Calculated properties

MnP-type PW by rSCAN (remark: doubtful: it includes the strain energy of another functional's geometry) -> enthalpy of formation -0.42 eV per atom
CdCsP in P$\bar{6}$m2 by r2SCAN meta-GGA -> enthalpy of formation -0.45 eV per atom
AgCsTe in P$\bar{6}$m2 by r2SCAN meta-GGA -> enthalpy of formation -0.79 eV per atom
MoNiRu$_{2}$ in P$\bar{6}$m2 by r2SCAN meta-GGA -> enthalpy of formation 0.16 eV per atom
LiPtVZn in F$\bar{4}$3m by PET-OMat-S (machine-learned potential) -> enthalpy of formation -0.39 eV per atom
B$_{2}$Fe$_{3}$Mn in Fmm2 by r2SCAN meta-GGA -> enthalpy of formation -0.24 eV per atom
AlPt$_{4}$Ti in Cmmm by RPA@r²SCAN -> enthalpy of formation -0.82 eV per atom
ordered Sc$_{0.5}$Al$_{0.5}$N in C2/m by RPA@r²SCAN -> enthalpy of formation -1.63 eV per atom
Cs2Y2MgCdSe6 in Amm2 by DFT (PBEsol) -> enthalpy of formation -1.48 eV per atom
AlAsPY in P3m1 by r²SCAN+rVV10+SOC (remark: doubtful: it includes the strain energy of another functional's geometry) -> enthalpy of formation -0.82 eV per atom
Mg$_{2}$PdPt in Cmmm by HSE06 hybrid DFT -> enthalpy of formation -0.94 eV per atom
Pd$_{2}$ScTi in P4/mmm by HSE06 hybrid DFT (remark: doubtful: it includes the strain energy of another functional's geometry) -> enthalpy of formation -0.78 eV per atom